Computed values

PBE gives the (010) surface of GeSi3 [P21/m] (5.8 Å film, hydrogen-capped) an electron affinity of 3.08 eV.

HSE06 predicts that the chalcopyrite CuGaSe2(110) surface [I-42d, #122] (t_film = 6.0 Å) has an electron affinity of 4.43 eV. When CuGaSe2 (I-42d) is measured, the electron affinity is 4 eV.

r2SCAN gives the Sn4GeSeTe4(11-20) surface [R3m, #160] (t_film = 6.5 Å) an electron affinity of 4.14 eV.

PW91 gives the (10-10) surface of GaSc2N3 [P-3m1] (8.2 Å film) an electron affinity of 3.51 eV.

r2SCAN+D3(BJ) predicts that the InAl2P2As(010) surface [Imm2, #44] (t_film = 12.0 Å) has an electron affinity of 4.40 eV.

r2SCAN gives the In2AlAs3(100) surface [I-4m2, #119] (t_film = 4.2 Å) an electron affinity of 3.54 eV.

WC gives a sheet of WMoTe4 [Pmma] (1 layer) an electron affinity of 3.69 eV.

PBE0@PBE predicts that a two-dimensional crystal of P-AuBr (4 monolayers) has an electron affinity of 2.97 eV.

rev-vdW-DF2 predicts that a sheet of GeSb2Se2Te2 [R3m] (2 layers) (remark: doubtful) has an electron affinity of 5.22 eV.

PBE gives the Zn3SeTe2(11-20) surface [P3m1, #156] (t_film = 8.5 Å) an electron affinity of 3.68 eV.

PBE0@PBE gives the corundum-type Ga2O3(0001) surface (t_film = 9.1 Å) an electron affinity of 3.56 eV. When Ga2O3 (C2/m) is measured, the electron affinity is 4 eV.

HSE06@PBE gives the GeSi2(001) surface [C2/m, #12] (slab thickness 19.2 Å, H-passivated) an electron affinity of 3.43 eV.

LDA predicts that the LiInO2(11-20) surface [R-3m, #166] (t_film = 4.8 Å) has an electron affinity of 4.28 eV.

LDA+U predicts that a two-dimensional crystal of CrMn2O6 [Cmce, #64] (2 monolayers) has an electron affinity of 7.76 eV.

PBE predicts that the Sr2GaTaO6(100) surface [I4/m, #87] (t_film = 11.1 Å) has an electron affinity of 2.58 eV.

PBEsol predicts that the ordered GeS0.5Te0.5(010) surface [Cm, #8] (t_film = 4.0 Å) has an electron affinity of 4.01 eV.

PBEsol predicts that the TaNbO5(010) surface [Cm, #8] (t_film = 9.6 Å) has an electron affinity of 4.08 eV.

HSE06 predicts that a two-dimensional crystal of rhombohedral MoS2 (1L) (remark: doubtful: the step to a band edge, which was taken from another method's bands, may not hold here) has an electron affinity of 3.96 eV. Measurements on MoS2 (P63/mmc) find an electron affinity of 4 eV.

PBE+rVV10L predicts that the AgGaSbCl(11-20) surface [R3m, #160] (t_film = 8.7 Å) has an electron affinity of 3.76 eV.

HSE06@PBE predicts that the alpha-Al2O3(0001) surface (t_film = 8.7 Å) has an electron affinity of 1.48 eV. In experiments on Al2O3 (phase not stated), the electron affinity is 1 eV.

PBE gives the (100) surface of Sr2MgB2S6 [C2/m] (14.5 Å film) an electron affinity of 2.55 eV.

HSE06@PBE gives the (0001) surface of β-Si3N4 [P63/m] (5.9 Å film) an electron affinity of 3.41 eV. As measured, Si3N4 (amorphous) has an electron affinity of 2.1 eV.

PBEsol gives the (100) surface of α-CdSO4 [Pmn21] (6.5 Å film) an electron affinity of 4.61 eV.

BLYP gives the (100) surface of Sc5InN6 [C2/m] (6.8 Å film) an electron affinity of 2.60 eV.